First-principles data

amorphous In-Ga-Zn-O (In:Ga:Zn = 4:1:1), Ga atom (bonded to 4 O at 1.83 to 1.92 Å), defect-free, quenched sample 4 | HSE06 on r2SCAN geometries (remark: such values missed their lab check; a learned potential made the glass) | quadrupole coupling C_Q of ⁷¹Ga 28.3 MHz